Calculated properties

We ran HSE06 on r²SCAN geometries on an O atom (bonded to 2 In and 1 Ga; 2.89 Å from the defect) at an O vacancy holding two H (charge +2; as one H on metal and a hydroxyl; the missing O was bonded to 2 In and 1 Zn; nearest metals In at 2.1 Å, Zn at 2.1 Å, In at 2.2 Å, Ga at 2.9 Å and Zn at 3.4 Å) in amorphous InGaZnO4 (cooled at 3 K/ps) (remark: such values missed their lab check; a learned potential made the glass) and found that its quadrupole coupling C_Q of ¹⁷O is 5.29 MHz.